Within PET-OMat-S+D3(BJ) (machine-learned potential), In3Al3SbP5 [Cm] is found to have an atomic volume of 24 A^3/atom.
Within PBEsol, ordered Au2PbAs0.5PSb0.5 [No. 8] is found to have an atomic volume of 24 A^3/atom.
TiPtSi [F-43m] was studied in PBE, where its atomic volume equals 17 A^3/atom.
Within MACE-MPA-0 (machine-learned potential), YScAl2N4 [No. 65] is found to have an atomic volume of 11 A^3/atom.
Within PET-MAD-S 1.6 (machine-learned potential), BeGeAs2 [No. 156] is found to have an atomic volume of 20 A^3/atom.
HfTiO4 [Cmmm] was studied in SevenNet-0+D3(BJ) (machine-learned potential), where its atomic volume equals 12 A^3/atom.
Within PBE, ordered V3Ge0.5Si0.5 [No. 200] is found to have an atomic volume of 13 A^3/atom.
ordered In0.75Al0.125Ga0.125N [No. 6] was studied in PBE, where its atomic volume equals 15 A^3/atom.
Cd3SSeTe [No. 44] was studied in PET-OMAD-S (machine-learned potential), where its atomic volume equals 29 A^3/atom.
CsSb2S4 [No. 2] was studied in PET-MAD-S 1.6+D3(BJ) (machine-learned potential) (remark: doubtful: it relaxed to a cell whose proportions differ from the given one's by over 8%), where its atomic volume equals 28 A^3/atom.
Pt2GaSb [Pmn21] was studied in PET-MAD-S 1.6 (machine-learned potential), where its atomic volume equals 18 A^3/atom.
Li4PH [No. 88] was studied in r2SCAN, where its atomic volume equals 14 A^3/atom.
HfSSe [No. 156] was studied in PET-OMAD-S+D3(BJ) (machine-learned potential), where its atomic volume equals 21 A^3/atom.
Within SevenNet-0 (machine-learned potential), SrPd2AsP [No. 42] is found to have an atomic volume of 19 A^3/atom.
Within PBEsol, GaTaO4 [No. 141] is found to have an atomic volume of 11 A^3/atom.
ordered Ga0.5Al0.5P [No. 160] was studied in PET-OMAD-S (machine-learned potential), where its atomic volume equals 20 A^3/atom.